DFT results

formula  functional  remark  reaction barrier measured from the adsorbed reactant [eV]  apparent activation barrier, referenced to the gas-phase reactant [eV]
the reaction N2H4* → NH2NH* + H* on Ru(10-11)  RPBE//rev-vdW-DF2  -  0.85  -0.11
SiH₃OH* fragmentation step giving SiH₃* + OH* on an Mo(111) slab  r2SCAN+rVV10//rev-vdW-DF2  the same calculation in rev-vdW-DF2 missed its lab check; it probably has a faster way to split; only an estimate, as no saddle converged  0.22  -1.86